Simulation summary

- pristine (010) facet of β-phase Ga2O3, surface Ga atom (bonded to 4 O, and to Cl of the adsorbate; 0.3 Å below the adsorbate-free surface's top heavy atom) beside reacted ZrCl4 (split into Cl3Zr (on Ga and O) and Cl (on Ga)), adsorption density 0.73 nm⁻²: PBEsol ΔSCF on r²SCAN+rVV10 geometries (remark: its lab check passed, but had no case like this; the surface is metastable, as it has a lower form; other products may be lower) core-level Ga 2p3/2 binding-energy shift (relative to the substrate's own line) 0.14 eV
- clean GaN(10-10) surface, surface Ga atom (bonded to 3 N, and to N of the adsorbate; level with the adsorbate-free surface's top heavy atom; one of 2 alike) beside the adsorbed product of the step N2H4 → NHNH2* + H* (N2H4 dissociates at a bond to H), adsorption density 1.01 nm⁻²: PBEsol ΔSCF on r²SCAN+rVV10 geometries (remark: its lab check passed, but had no case like this; the product may have lower forms) core-level Ga 2p3/2 binding-energy shift (relative to the substrate's own line) 0.22 eV
- amorphous InGaZnO4 with 6.9 OH per nm², surface Ga atom (bonded to 3 O, and to N of the adsorbate; 1.1 Å below the adsorbate-free surface's top heavy atom) beside intact adsorbed SiH2(NEt2)2, coverage 0.43 per nm²: PBEsol ΔSCF on r²SCAN+rVV10 geometries (remark: its lab check passed, but had no case like this; one small patch, and a learned potential made the glass; the surface is metastable, as it has a lower form; at best metastable, as a reacted form is lower; a bond of the surface opens) core-level Ga 2p3/2 binding-energy shift (relative to the substrate's own line) 0.50 eV
- clean GaAs(110) surface, surface Ga atom (bonded to 3 As, and to C of the adsorbate; 0.1 Å below the adsorbate-free surface's top heavy atom) beside reacted GaEt3 (split into C4H10Ga (on As) and C2H5 (on Ga)), adsorption density 0.74 nm⁻²: r²SCAN ΔSCF on r²SCAN+rVV10 geometries (remark: its lab check passed, but had no case like this; other products may be lower) core-level Ga 2p3/2 binding-energy shift (relative to the substrate's own line) -0.41 eV, initial-state part of the Ga 2p3/2 shift (relative to the substrate's own line) -0.67 eV, final-state (screening) part of the Ga 2p3/2 shift (relative to the substrate's own line) 0.26 eV